First-principles data

AlFI surface species on a NiAl(100) slab with aluminum termination by rev-vdW-DF2 (remark: some starts fell apart, so it may be short-lived) -> shortest Al-Al bond length at the adsorbate/surface interface 2.59 angstrom, minimum adsorbate–surface I–Al distance 2.71 angstrom, d(Al–F) in the adsorbate 1.67 angstrom, d(Al–I) in the adsorbate 2.83 angstrom